Simulation summary

crystal; case; functional; remark; absolute energy difference between the two domains [eV]
proton bound to O at the head-to-tail 90° domain wall on (011) in polar orthorhombic (Pca21) Hf0.5Zr0.5O2; a twin that exchanges b and c, by the operation (a,c,b), cations ordered in planes that alternate along a, charge +1, defect at (0.25, 0.75, 0.75) of the non-polar parent's cell, 3-fold O site, one defect per 75 Å² of wall; r2SCAN+rVV10; "not checked against measurements; the periodic cell distorts the wall's potential step; uncorrected for its images' field, which can attract the wall"; 0.000